Computed values

HSE06 run on BaSrAg8Zn2 (P-6m2) finished: C33 = 98.22 GPa, C44 = 19.34 GPa, highest Gamma-point phonon wavenumber of the calculated cell = 185.0 cm⁻¹, energy of mixing ΔE_mix (reference states: SrAg4Zn and BaAg4Zn, both in space group P-6m2) = -0.326 meV atom⁻¹, Voigt-Reuss-Hill Poisson ratio ν_VRH = 0.326, aggregate compressional wave velocity VP = 3.356 km/s
LDA run on tetragonal Mo4Al3 (I4/mmm), W_Mo center (next to 6 Al and 8 Mo), sublattice concentration 1/20 (remark: doubtful: it includes the strain energy of another functional's geometry) finished: substitution energy = 0.24 eV
BEEF-vdW run on Ti4BiN2S (P-6m2) (remark: doubtful: it includes the strain energy of another functional's geometry) finished: E_form = -1.17 eV per atom
vdW-DF run on tetragonal AgSn4Sb5 (I4/mmm), Ag_Sn⁰ center (site 1 of 2), pure-element reservoirs, 50-atom supercell (remark: doubtful: it includes the strain energy of another functional's geometry) finished: formation energy = 0.28 eV
EAM (force field) run on tetragonal Cu4Al(100) surface (I4/m), 8.6-Å-thick slab finished: specific surface energy = 1.57 J m⁻²
PET-MAD-S 1.6+D3(BJ) (machine-learned potential) run on rhombohedral CdSe (R3m), V_Se⁰ center (site 3 of 3), supercell size: 42 atoms, chemical potential limit: Cd-rich finished: formation energy = 1.62 eV
PET-OMat-S (machine-learned potential) run on HfTa4Ir5 (P4/mmm) finished: Hill-averaged shear modulus GH = 85.79 GPa, Hill Young's modulus EH = 230.8 GPa, C11 = 380.6 GPa, C12 = 166.3 GPa, C13 = 179.7 GPa, C33 = 433.0 GPa
r2SCAN run on Ca2MgO3 (P-3m1), Ga substituting for Mg, 1 in 4 finished: substitution energy = 4.21 eV
PBEsol run on monoclinic Nb3VW3 (Cm) finished: theoretical density = 13.06 g/cm^3, average nearest-neighbor distance = 2.693 Å, mean nearest-neighbour (NN) distance of vanadium for a coordination number of 8 = 2.742 Å, mean nearest-neighbour (NN) distance of niobium for a coordination number of 8 = 2.763 Å
r2SCAN+D3(BJ) run on trigonal Ga5Al3Te3Se5 (P3m1) finished: lattice parameter a = 3.876 Å, lattice constant c = 33.11 Å
PBEsol run on monoclinic Sr2GaSbP (P2_1/m) finished: B0 = 26 GPa
r2SCAN run on tetragonal NbPt3 (I4/mmm), V_Nb⁰ center, 36-atom supercell finished: average nearest-neighbor outward relaxation at the defect site = -0.005 Å, displacement d_max of the most displaced host atom = 0.051 Å
r2SCAN run on tetragonal Ti5Ni3 (P4/mmm) finished: density of electronic states g(E) within roughly 0.4 eV on either side of the Fermi level = 0.989 states/eV per atom
r2SCAN+D4 run on monoclinic KRb5Br6 (Cm) finished: cell volume per atom = 40.1 Å^3/atom
r2SCAN run on monoclinic CsK3Au2Sb2 (Pm), V_K⁰ center (site 2 of 3), pure-element reservoirs, 32-atom supercell finished: formation energy = 1.32 eV
GAM run on rhombohedral InGaF6(11-20) surface (R-3), 7.8-Å-thick slab finished: calculated minimum direct energy gap = 3.633 eV
r2SCAN run on TiIrCo6 (P4/mmm), Ag substituting for Ir, 1 in 4 (remark: doubtful) finished: substitution energy = 1.22 eV
WC run on Sn2GeS2Se4, sheet (remark: doubtful: it includes the strain energy of another functional's geometry) finished: alloy formation energy referenced to the corresponding Sn3S2Se4 and Ge3S2Se4 sheets = 11.40 meV atom⁻¹
r2SCAN run on tetragonal Hf4RhCu (P4/mmm) finished: density of electronic states g(E) within roughly 0.4 eV on either side of the Fermi level = 0.646 states/eV per atom
PBEsol run on rhombohedral Ca4IrO6 (R-3c), Sb_Ca center (8-fold site), sublattice concentration 1/16 finished: substitution energy = 4.46 eV
HSE06 run on WNi2 (Immm), (110) surface, 4.2 Å film finished: electron work function = 4.88 eV
GFN1-xTB (tight binding) run on rhombohedral GeSi12C (R3m), P_Ge center, sublattice concentration 1/4 finished: density of electronic states g(E) within roughly 0.4 eV on either side of the Fermi level = 0.174 states/eV per atom
r2SCAN run on Cs6Li9S2Br13 (Cm), close pair finished: E_int of the pair (< 0 for attraction) = -2.097 eV
r2SCAN+D3(BJ)-ATM run on monoclinic Hf6C5O(010) surface (C2/m), 9.8-Å-thick slab (remark: doubtful) finished: density of electronic states g(E) within roughly 0.2 eV on either side of the Fermi level = 0.334 states/eV per atom
PET-OMat-S (machine-learned potential) run on triclinic InGaAl4Sb6 (P1), V_Sb⁰ center (site 5 of 6), pure-element reservoirs, 24-atom supercell finished: formation energy = 2.68 eV
HSE06 run on cubic MoCr(110) surface (Pm-3m), 6.3-Å-thick slab (remark: doubtful) finished: electron work function = 4.75 eV
rMS-RPBEl run on Sr2IrPt3Ge4 (C222), Ba substituting for Sr, 1 in 6 finished: density of electronic states g(E) within roughly 0.4 eV on either side of the Fermi level = 0.467 states/eV per atom
PET-MAD-S 1.6 (machine-learned potential) run on monoclinic MoSi2O6(001) surface (C2/c), 4.9-Å-thick slab finished: specific surface energy = 1.93 J m⁻²
HSE06 run on orthorhombic TaW3Nb (Fmm2) finished: calculated VBM–CBM gap = 0.00 eV
PBEsol run on Ba3InSe4Br (Fmmm), Cl substituting for Se, 1 in 16 finished: net spin magnetisation per cell = 1 μB, maximum local spin moment = 0.215 μB
DD-r2SCANH run on monoclinic La2YLuO6 (P2_1/c) finished: calculated widest band gap in the vicinity of the Fermi level = 7.368 eV, calculated electronic gap between occupied and empty levels = 7.368 eV
HSE06 run on monoclinic SiP2O7 (P2_1/c), V_O⁰ center (site 2 of 4), 40-atom supercell finished: calculated widest band gap in the vicinity of the Fermi level = 5.633 eV, calculated electronic gap between occupied and empty levels = 5.633 eV